- Hf2IrNi3 intermetallic [R-3m]: PET-OMat-S (machine-learned potential) bulk modulus 201 GPa
- GeBi2SeTe3 [R3m], +2.4% biaxial strain in the (11-20) plane: r2SCAN+rVV10 lowest optical phonon at the zone centre (negative if imaginary) 24.95 cm⁻¹
- ZrTi2Cu [P4/mmm]: DFT (r2SCAN) phonon-limited resistivity at 300 K 70.9 μΩ cm
- Li3PSe3Te [Cm]: DFT (LDA) formation energy -0.67 eV per atom
- CNNbV [I4_1md]: DFT (LDA) density of states within about 0.2 eV of the Fermi level 0.660 states/eV per atom
- F6InSbV [P3]: rVV10 (remark: doubtful) hole mass (harmonic mean over directions) 6.837 m_e
- Hf2Sn intermetallic [I4/mmm]: HISS lowest optical phonon at the zone centre (negative if imaginary) 146.7 cm⁻¹
- MgCd2Te3 (magnesium cadmium telluride) [Cmc2_1]: TM calculated smallest direct gap 1.636 eV
- GaSb3Se4Te2 [R3m], -0.8% biaxial strain in the (0001) plane: r2SCAN+rVV10 (remark: without LO-TO splitting) highest zone-center phonon 209 cm⁻¹
- As2In7Sb5 [R3m]: AM05 (remark: doubtful: it includes the strain energy of another functional's geometry) formation energy -0.11 eV per atom
- Cd6SSe7Zn2 [P3m1], +4.5% biaxial strain in the (0001) plane: MACE-MPA-0 (machine-learned potential) volume 29.7 Å³ per atom
- CaSn2Sb (calcium tin antimonide) [P4/mmm], -3% biaxial strain in the (001) plane: r2SCAN+D3(BJ) (remark: doubtful) mean Fermi velocity 8.183 10⁵ m/s, energy relative to the unstrained cell 12.94 meV/atom
- Ga2STe2 [Imm2], at 2 GPa: HSE12 calculated smallest direct gap 2.807 eV
- W3Al4 intermetallic [I4/mmm]: DFT-PBEsol bulk modulus 176 GPa
- CdHg2SnTe4 (cadmium mercury tin telluride) [I-4]: rev-vdW-DF2 hole mass (harmonic mean over directions) 0.670 m_e
- Ga2NP [R3m], -2% uniaxial strain along [1-100]: DFT-PBEsol lattice constant c 17.54 Å, density 4.970 g/cm³, mean distance to the nearest neighbour 2.054 Å, shortest distance from P to its first shell of neighbours 2.247 Å, longest distance from P to its first shell of neighbours 2.346 Å, mean transverse strain 0.555 %
- PtNi2Zn intermetallic [I-4m2]: MACE-MPA-0 (machine-learned potential) shear modulus (Hill average) 65.63 GPa, Young's modulus (Hill average) 176.0 GPa, elastic constant C11 236.6 GPa, elastic constant C12 151.5 GPa, elastic constant C13 163.3 GPa, elastic constant C33 233.1 GPa
- Zr8Pd intermetallic [I4/mmm]: DFT (r2SCAN) bulk modulus 99 GPa
- Co2CuIn intermetallic [P4/mmm]: PBEsol+DMFT largest lasting moment of a d shell in the paramagnet 1.161 μB, largest instantaneous moment of a d shell 1.676 μB, mass enhancement of the quasiparticles 4.062
- 2H-Si, +0.5% uniaxial strain along [0001]: PET-MAD-S 1.6 (machine-learned potential) energy relative to the unstrained cell 0.319 meV/atom, uniaxial stress, positive in tension 0.968 GPa
- Cu3Ge2SiTi3 [P-62m]: DFT (r2SCAN) density 6.650 g/cm³, mean distance to the nearest neighbour 2.476 Å, lattice constant a 6.245 Å, lattice constant c 3.753 Å, mean distance from the Ti site to its 15 nearest neighbours 2.912 Å
- CdPb6STe6 [R3m], +1.5% biaxial strain in the (0001) plane: hybrid DFT (HSE06) lowest optical phonon at the zone centre (negative if imaginary) -30.46 cm⁻¹
- Mn5Fe3 intermetallic [R32]: LAK density of states within about 0.4 eV of the Fermi level 1.041 states/eV per atom, spin polarisation near the Fermi level -65.09 %, largest spin moment on one atom 3.508 μB
- BrCl3CsCu2Rb [Cm]: DFT-PBEsol electron effective mass 0.35 electron masses
- FeCu5Pt2 [I4/mmm]: EAM (force field) (remark: not the ground state; doubtful: the cell and its end members may not have kept one structure) energy of mixing from Fe3Pt and Cu3Pt in the Pm-3m structure 3.271 meV/atom
- Tl3TeBr [C2/m], -1.5% biaxial strain in the (100) plane: WC energy relative to the unstrained cell 1.102 meV/atom, mean in-plane stress, positive in tension -0.350 GPa
- Pd3PtS8 (palladium platinum sulfide) [P-3m1]: r2SCAN+D3(BJ) formation energy -0.37 eV per atom
- MgIn2SiO6 [R-3]: hybrid DFT (HSE06) calculated smallest direct gap 3.863 eV
- Cd2Pb2S3Te [Pm], +4.5% uniaxial strain along [010], other dimensions held: DFT (r2SCAN) static dielectric constant 20.4
- BaLaCoS4 (barium lanthanum cobalt sulfide) [I4mm]: mBEEF volume 23.2 Å³ per atom
- AsGaIn3P3 [Pm]: DFT-PBEsol volume 24.6 Å³ per atom
- CuSiSO2 [Pmc21], at 4 GPa: r2SCAN+rVV10 volume 12.9 Å³ per atom